Computed values

With DFT-r2SCAN, we obtain for GeSn6C in P3m1 (+1.2% biaxial strain in the (0001) plane) a volume of 29.2 Å³ per atom.